Calculated properties

rev-vdW-DF2 run on ordered BiAsSe2Te0.75S0.25 (space group Pm) finished: energy of mixing from BiAsSe2Te and BiAsSe2S in the R-3m structure = 8.417 meV/atom